Calculated properties

- hexagonal La(OH)3 (P63/m): r2SCAN meta-GGA heat of formation -2.09 eV per atom; vs measured: formation enthalpy -1410 kJ/mol (298.15 K)
- Mn2 Na3 O6 Pu1 (C2/m): r2SCAN+U heat of formation -2.28 eV per atom
- Mo1 Nb9 (P2_1/m): r2SCAN meta-GGA heat of formation -0.03 eV per atom
- C5H6ClNO5 (P-1): r2SCAN+rVV10 heat of formation -0.25 eV per atom
- Cu2 Sn1 Y2 (P4/mbm): r2SCAN meta-GGA heat of formation -0.49 eV per atom
- Br4 Eu1 Ge1 (C2): r2SCAN+rVV10 heat of formation -1.41 eV per atom
- Co3 Ti1 Zr2 (Imma): r2SCAN meta-GGA heat of formation -0.32 eV per atom
- Pd6 Sc1 Zn5 (Cmmm): r2SCAN meta-GGA heat of formation -0.66 eV per atom
- H6 Mg1 Mn1 Rb2 (P-3m1): r2SCAN meta-GGA heat of formation -0.26 eV per atom
- HfVB4 (Immm): r2SCAN meta-GGA heat of formation -0.84 eV per atom
- LaRu2Ge2B (P4/mmm): r2SCAN meta-GGA heat of formation -0.60 eV per atom
- Sc3Cu2Zn (P-3m1): r2SCAN meta-GGA heat of formation -0.31 eV per atom
- Al3 Pt1 Sc3 Si2 (P-62m): r2SCAN meta-GGA heat of formation -0.93 eV per atom
- Ag1 Cu2 F8 La1 (I-4): r2SCAN+U heat of formation -2.55 eV per atom
- Ag1 Se3 Tl1 U1 (Cmcm): r2SCAN+rVV10 heat of formation -0.97 eV per atom
- Ag4 Mg5 Pt1 (P4/mmm): r2SCAN meta-GGA heat of formation -0.35 eV per atom
- Ca3Hf3MoN8 (R-3m): r2SCAN meta-GGA heat of formation -1.47 eV per atom
- La1 P3 Si1 (Pna2_1): r2SCAN meta-GGA heat of formation -0.87 eV per atom
- I8 Pb3 Rb2 (C2/m): r2SCAN+rVV10 heat of formation -1.01 eV per atom
- Cs2ZrTe3 (Cmcm): r2SCAN+rVV10 heat of formation -1.27 eV per atom
- In5 Y3 (Cmmm): r2SCAN meta-GGA heat of formation -0.56 eV per atom
- F8 K1 Pd2 Zn1 (P-1): r2SCAN meta-GGA heat of formation -1.96 eV per atom
- Se6 Ta1 Tl5 (C2/m): r2SCAN+rVV10 heat of formation -0.54 eV per atom
- CsNiAsO4 (R-3): r2SCAN+U heat of formation -1.66 eV per atom